Simulation summary

Formula & Space group & System & Method & Theoretical band gap [eV] \\
\hline
tetragonal MnCd$_3$Se$_4$ & No. 111 & - & hybrid DFT (HSE06) & 1.80 \\
tetragonal ordered Mo$_{0.5}$W$_{0.5}$Se$_3$ & No. 85 & - & DD-r²SCANH & 1.35 \\
cubic YbNi$_4$Cd & No. 216 & (111)-plane biaxial strain: -1% & HISS & 0.00 \\
monoclinic Ag$_3$SnF$_7$ & No. 8 & P = 2 GPa & DD-PBE0 & 4.08 \\